Calculated properties

* Bi4CdGa4Te in No. 160: MACE-MPA-0 (machine-learned potential) VRH shear modulus G 15.54 GPa, polycrystalline Young's modulus (Hill) 41.24 GPa, elastic constant C11 65.93 GPa, elastic constant C12 28.69 GPa, elastic constant C13 24.81 GPa, elastic constant C33 68.66 GPa
* BiCl6HgRb in No. 149: GGA-PBEsol VRH shear modulus G 4.44 GPa, polycrystalline Young's modulus (Hill) 11.96 GPa, elastic constant C11 26.40 GPa, elastic constant C12 15.96 GPa, elastic constant C13 9.60 GPa, elastic constant C33 11.10 GPa
* AlAsGa5N5 in No. 156: GGA-PBEsol VRH shear modulus G 69.83 GPa, polycrystalline Young's modulus (Hill) 180.9 GPa, elastic constant C11 243.5 GPa, elastic constant C12 94.38 GPa, elastic constant C13 91.20 GPa, elastic constant C33 289.4 GPa
* Ti5Mo3 in Pmm2: PET-OMat-S (machine-learned potential) VRH shear modulus G 28.50 GPa, polycrystalline Young's modulus (Hill) 79.89 GPa, ν_H 0.402, longitudinal wave speed c_L in a polycrystal 5.106 km s⁻¹, v_t (polycrystal) 2.070 km s⁻¹, Θ_D (elastic) 274.4 K